Simulation summary

PBEsol predicts that a neutral native Hf interstitial in HfZr2 intermetallic (P6/mmm) (36-atom cell) has a density of states within about 0.4 eV of the Fermi level of 0.958 states/eV per atom.